{"compound": "cubic Ga1 H6 K1 Na2", "space_group": "Fm-3m, no. 225", "method": "PET-OMAD-S (machine-learned potential)", "remark": "doubtful: the cell and its end members may not have kept one structure", "ΔE_mix vs. Fm-3m K3GaH6 and Fm-3m Na3GaH6 [meV atom⁻¹]": 103.1}